amorphous InGaZnO$_{4}$ generated with a cooling rate of 3 K/ps, O atom (bonded to 1 In, 1 Ga and 1 Zn at 1.80 to 2.09 Å), pristine structure from quench run 2 / HSE06 on r2SCAN geometries (remark: such values missed their lab check; a learned potential made the glass) / ¹⁷O quadrupole coupling C_Q (eQV_zz/h) 4.61 MHz
Ta at the Σ7 [$\bar{1}$11] symmetric tilt boundary with a (321) boundary plane in bcc Mo, Mo-site substitution, d = 3.3 Å from the GB plane, GB area per solute 0.93 nm² / r²SCAN (remark: this method missed its lab check) / segregation energy relative to a substitutional site in bulk Mo (negative = favorable segregation) 0.10 eV
β-Si$_{3}$N$_{4}$ (0001) facet functionalized with NH$_{2}$ at 6.0/nm² and NH at 6.0/nm², I atom (no bond to the surface; accepting 3 H bonds from N) of reacted HI (split into I (with no bond to the surface) and H (on N)), at a coverage of 0.67/nm² / PBEsol ΔSCF on r2SCAN+rVV10 geometries (remark: not checked against measurements; other products may be lower) / I 3d5/2 core-electron binding energy shift (ΔCEBE) relative to I bound to H in an isolated HI molecule -5.63 eV
gaseous BH2(NHMe), name: (methylamino)borane / ωB97M-V//ωB97X-D3(BJ) / vertical ionization energy 10.28 eV
TiSi$_{2}$ (titanium disilicide) [#63], H$_{\mathrm{i}}$ migration, over-barrier hopping only, along [100], where transport is fastest, 1 bar H$_{2}$ atmosphere, treated as an ideal dilute solution without compound formation / r2SCAN + harmonic transition-state theory (remark: not checked against measurements) / common logarithm of the permeability coefficient in atoms per metre per second at 100 °C 0.1 / common logarithm of the permeability coefficient in atoms per metre per second at 400 °C 8.7 / common logarithm of the permeability coefficient in atoms per metre per second at 800 °C 12.6
reaction Ru(CH3)Cp(CO)* → Ru(CH3)(CO)* + (Cp)* on Ru(0001) / harmonic transition-state theory on RPBE//rev-vdW-DF2 (remark: DFT didn't follow the whole path) / log10(k$_{f}$/s⁻¹) at 200 °C 5.3 / log10(k$_{f}$/s⁻¹) at 300 °C 6.7 / log10(k$_{f}$/s⁻¹) at 400 °C 7.6 / log₁₀(k_−1/s⁻¹), reverse step, per site with θ = 1 for each reacting adsorbate, T = 300 °C -0.5
amorphous In-Ga-Zn-O (In:Ga:Zn = 3:1:1), Ga atom (bonded to 4 O and 1 H; to 4 O without the defect; 1.84 Å from the defect) at interstitial H (charge -1; as H on metal; nearest metals In at 1.8 Å, Ga at 1.8 Å, In at 3.1 Å, Ga at 3.1 Å and In at 3.4 Å) / HSE06 on r2SCAN geometries (remark: such values missed their lab check; a learned potential made the glass; usually not the lowest form at this charge) / ⁷¹Ga NMR quadrupolar coupling parameter C_Q -11.6 MHz
AlSb (aluminium antimonide) [#216], Sn$_{\mathrm{Sb}}$ / DD-RSH-CAM (remark: may be too deep; a lower state may be missing; this method missed its lab check on levels) / PL band width W(300 K) for electron capture by the 0 state 0.24 eV
Pt (platinum) [#225], vanadium substitutional / RPBE (remark: the same calculation in PBEsol missed its lab check) / Ω$_{rel}$ -2.8 Å³ / formation energy sensitivity to equibiaxial tensile strain in the (111) plane, ∂E$_{form}$/∂ε 30 meV/% / dE_f/dε (uniaxial stress ∥ [100], tensile ε > 0) 7 meV/%
amorphous HfO$_{2}$ surface bearing 6.7 OH groups per nm², reaction O-[C4H12NSi]* + HfCl4 → O-HfCl3* + [C4H12NSi]Cl at a full inhibitor layer of bis(dimethylamino)dimethylsilane (bound by SiMe2(NMe2)2 + H* → SiC4H12N* + C2H7N; 1.7 per nm²), surface cell area 1.19 nm², p = 10 Pa / transition-state theory on HSE06-D3(BJ)//r2SCAN+rVV10 (remark: not checked against measurements; an unconfirmed saddle; one patch of a glass that a learned potential made; with estimated vibrations) / base-10 logarithm of the unimolecular rate constant from the adsorbed state in s⁻¹ at 250 °C -18.7
the gas-phase ion-pair formation e⁻ + CF3COMe → CH3C(O)CF2⁺ + F⁻ + e⁻, parent molecule: 1,1,1-trifluoroacetone / CCSD(T)//ωB97X-D3(BJ) (remark: not checked against measurements) / E$_{th}$ (thermochemical, 0 K) 10.35 eV
polar orthorhombic (Pca21) ZrO2 with Be on 3.12% of the cation sites and compensating vacancies on 1.56% of the O sites, (111) film at 0% biaxial strain, one quasi-random Zr31BeO63 cell, single domain, axis 1 the long one and 3 along the polarization as counted from fluorite / r2SCAN+rVV10 (remark: not checked against measurements) / 31 component of the piezoelectric stress tensor e -1.56 C/m² / 32 component of the piezoelectric stress tensor e -2.07 C/m² / 15 component of the piezoelectric stress tensor e -0.11 C/m² / 24 component of the piezoelectric stress tensor e 0.68 C/m²
free-standing 1T-SnSe$_{2}$ monolayer with an N interstitial inside the layer / rev-vdW-DF2 (remark: the same atoms are lower as another defect; not checked against measurements) / E$_{f}$(q = 0), N$_{2}$ gas reference 2.07 eV
vacancy-compensated, anion-doped Pca2₁ HfO$_{2}$ with N on 3.12% of anion sites and 1.56% of O sites empty, Hf$_{32}$O$_{61}$N$_{2}$ cell relaxed to zero stress, spatially uniform P reversal passing through the tetragonal configuration / r2SCAN+rVV10 / transition-state cell volume normalized per cation site 33.12 Å³ / calculated electronic band gap (at the transition state) 4.06 eV
amorphous SiO2 with 4.1 OH per nm², reaction O-H* + MoO2Br2 → O-MoO2Br* + HBr at a full inhibitor layer of (dimethylamino)trimethylsilane (bound by SiMe3(NMe2) + H* → SiC3H9* + C2H7N; 2.8 per nm²), 1.45 nm² cell, gas at 10 Pa / transition-state theory on ωB97M-V//r2SCAN+rVV10 (remark: not checked against measurements; one patch of a glass that a learned potential made; the slab has a lower form; with estimated vibrations) / Arrhenius activation energy of the reaction from the adsorbed state at 400 °C 1.16 eV / base-10 logarithm of the unimolecular rate constant from the adsorbed state in s⁻¹ at 400 °C 3.3 / log10 of the backward rate constant (s⁻¹) at 400 °C 5.5 / base-10 logarithm of the reactive sticking coefficient, 400 °C -11.0
interstitial H in amorphous Ga-Zn oxide (Ga:Zn = 1:5) / DD-PBE0 (remark: a learned potential made the glass; not checked against measurements; leaves out levels buried in the valence band; some of its traps are shallow in r2SCAN, and may ionise in a larger cell) / standard deviation over sites of the filled Kohn-Sham defect level (charge -1, as a hydroxyl beside two trapped electrons) 0.47 eV
zinc blende cuprous chloride / r2SCAN+rVV10//rev-vdW-DF2 (remark: not checked against measurements; has imaginary modes) / harmonic formation enthalpy at 298 K relative to solid Cu and gaseous Cl$_{2}$ at 1 bar -0.574 eV/atom
beta-gallia [#12], Li$_{\mathrm{Ga}}$-H$_{\mathrm{i}}$, most stable geometry for each charge state / r²SCAN (remark: not checked against measurements) / lowest diagonal component of the elastic dipole tensor in its principal axes, for charge state -1 and a Fermi level at the valence band edge (positive if it swells the crystal) -0.6 eV / intermediate principal component of the defect elastic dipole in charge state -1, Fermi energy at the valence-band maximum, positive for a defect that expands the host 1.4 eV / maximum principal elastic dipole, charge -1, E$_{F}$ − E$_{VBM}$ = 0 (positive for expansion) 3.9 eV
substitutional nitrogen impurity (N_O) in amorphous In-Ga-Zn-O of composition In:Ga:Zn = 1:1:2, charge +1, as N bonded to an O, with O bonded to In at 2.17 Å, and N bonded to Ga at 1.94 Å, Ga at 1.95 Å, Zn at 1.97 Å / r²SCAN (remark: a learned potential made the glass; the holes would rather be in the valence band) / O-N bond length 1.501 angstrom / wavenumber of the highest harmonic normal mode of the defect in a frozen host 813 1/cm / Bader effective charge of that O -0.84 e / Bader effective charge of that N -0.96 e
MoO(NH)(OH)* → MoO(OH)* + NH* on the Mo/N-terminated β-Mo$_{2}$N(001) surface / harmonic transition-state theory on RPBE//rev-vdW-DF2 / log10(k$_{f}$/s⁻¹) at 200 °C 2.8 / log10(k$_{f}$/s⁻¹) at 300 °C 4.5 / log10(k$_{f}$/s⁻¹) at 400 °C 5.7 / log₁₀(k_−1/s⁻¹), reverse step, per site with θ = 1 for each reacting adsorbate, T = 300 °C 1.8
CH3NCH2 adsorbed on Si-terminated hexagonal MoSi2(10-11) / detailed balance with unit sticking on r2SCAN+rVV10//rev-vdW-DF2 (remark: the same calculation in rev-vdW-DF2 missed its lab check on binding energies) / log10 of the thermal desorption rate constant k$_{des}$ in s⁻¹ at 200 °C -4.4 / log10 of the thermal desorption rate constant k$_{des}$ in s⁻¹ at 300 °C -0.5 / log10 of the thermal desorption rate constant k$_{des}$ in s⁻¹ at 400 °C 2.3
one oxygen atom introduced into the amorphous W$_{4}$N structure, most stable site in one supercell, with W atoms at 2.08, 2.09, 2.14 and 2.14 Å / r²SCAN (remark: a most stable site has a host atom moved to another place, and a lower one may have been missed; a learned potential made the glass) / oxygen vibrational wavenumber in the fixed host (lowest of three modes) 442 1/cm / partial-Hessian vibrational frequency (only the O atom displaced, middle of three modes) 509 1/cm / O vibrational frequency (frozen host, highest of three modes) 550 1/cm
gas-phase dissociation SiMe3(OPh) → SiMe2(OPh) + CH3 / ωB97M-V//ωB97X-D3(BJ) (remark: not checked against measurements) / D_0 4.08 eV
amorphous In-Ga oxide (In:Ga = 1:5), Ga atom (neighbours O at 1.84, 1.86, 1.87 and 1.88 Å; nearest metal Ga at 3.09 Å; 3.85 Å from the defect) at an O vacancy (charge +1; the missing O was bonded to 3 Ga; nearest metals Ga at 1.7 Å, Ga at 2.7 Å, Ga at 2.7 Å, Ga at 3.2 Å and Ga at 3.3 Å) / LAK on r2SCAN geometries (remark: a learned potential made the glass; this form is never the stable one in HSE06) / atomic s spin population ρ$_{s}$ in the PAW sphere 0.002 electrons / p spin population ρ$_{p}$ inside the atom's PAW sphere 0.000 electrons / d component of the site-projected spin magnetisation (PAW sphere) 0.000 electrons
pristine (100) surface of TiN, bis(ethylcyclopentadienyl)ruthenium adsorbed on a full inhibitor layer of ethanol (bound by EtOH → C2H5O* + ½ H2; 6.7 per nm²), A = 1.78 nm² per cell / rev-vdW-DF2//r2SCAN+rVV10 (remark: not checked against measurements) / molecular ΔE$_{ads}$ (negative for binding) -0.55 eV
the aqueous cleavage of the Si-O bond of Si(CH3)3-OSi(OH)3 (a cluster model of a silylated oxide or low-k film) by HF2⁻ with NH4⁺, 3 further explicit waters, etchant at 1 mol/L, its parts already together, direct path with no adduct / B3LYP-D4/C-PCM (remark: this method missed its lab check) / rise in G at 25 °C evaluated between the same two points as the ωB97M-V barrier 91.1 kJ mol⁻¹
diamond cubic elemental silicon, Au$_{\mathrm{Si}}$-N$_{\mathrm{Si}}$, charge -1, Cs symmetry, local vibrational mode: the 2nd highest of 2 / r²SCAN / proportion of the vibrational mode's kinetic energy localised on the nitrogen of the defect 0.78 / squared amplitude of the normalized mass-weighted eigenvector on a Si atom 1.84 Å from the defect N, largest of 3 such values 0.12 / squared amplitude of the normalized mass-weighted eigenvector on a Si atom 1.84 Å from the defect N, 2nd largest of 3 such values 0.05 / mode KE fraction on one Si at 1.84 Å from defect N (3rd highest of 3 values) 0.03 / displacement angle θ relative to ⟨111⟩ (defect N) 21 deg
polar orthorhombic (Pca21) Hf0.5Zr0.5O2 with N on 3.12% of the anion sites and compensating vacancies on 1.56% of the O sites, stress-free, one quasi-random Hf16Zr16O61N2 cell, single domain, axis 1 the long one and 3 along the polarization as counted from fluorite / r2SCAN+rVV10 (remark: not checked against measurements) / C11 394 GPa / C22 399 GPa / C33 402 GPa / C23 135 GPa / C13 120 GPa / C12 155 GPa
amorphous In-Ga-Zn-O (In:Ga:Zn = 5:1:6), Zn atom (bonded to 4 O; 2.38 Å from the defect) at interstitial H (charge -1; as a hydroxyl; nearest metals Zn at 2.3 Å, Zn at 2.4 Å, In at 2.7 Å, In at 2.7 Å and In at 3.1 Å) / r²SCAN (remark: such values missed their lab check; a learned potential made the glass; metals trap two of the electrons, and in HSE06 such forms are almost never as stable as charge +1; includes a lasting rearrangement of the glass) / zinc-67 quadrupolar coupling C_Q 18.7 MHz / quadrupolar asymmetry 0.66
amorphous In-Ga-Zn oxide (In:Ga:Zn = 1:1:4), O atom (bonded to 1 In, 1 Ga and 2 Zn at 1.85 to 2.11 Å), defect-free, quenched sample 1 / HSE06 on r2SCAN geometries (remark: such values missed their lab check; a learned potential made the glass) / ¹⁷O quadrupole coupling C_Q (eQV_zz/h) 2.33 MHz
a shorted capacitor of wurtzite AlN (0001) between Si-ended NiSi2(111) electrodes, 8 cation planes thick, fluorite-type NiSi2 strained to fit the film, abrupt single-domain model / RPBE on r2SCAN+rVV10 geometries (remark: the same calculation in HSE06 missed its lab check; the electrode is strained by up to 5.8%; an electrode reconstructed) / electron injection barrier at the electrode from which the polarization points away 1.52 eV / Schottky barrier for electrons Φ$_{Bn}$ (P toward the contact) 2.46 eV / p-type Schottky barrier with polarisation pointing away from the interface 2.85 eV / E$_{F}$ − E$_{V}$ at the interface that the polarisation points towards 1.91 eV
Ga-Zn-O in the amorphous phase (Ga:Zn at. ratio 5:1), Ga atom (with a share of the trapped electrons; neighbours O at 1.88, 1.92 and 1.94 Å; nearest metal Ga at 2.41 Å; 3.23 Å from the defect) at interstitial H (charge -1; as a hydroxyl; nearest metals Ga at 2.3 Å, Ga at 2.4 Å, Ga at 2.4 Å, Ga at 2.9 Å and Ga at 3.0 Å) / HSE06 on r2SCAN geometries (remark: such values missed their lab check; a learned potential made the glass; metals trap two of the electrons, and in HSE06 such forms are almost never as stable as charge +1; the sign means little, as η is near 1) / ⁷¹Ga NMR quadrupolar coupling parameter C_Q 34.8 MHz / quadrupolar asymmetry 0.96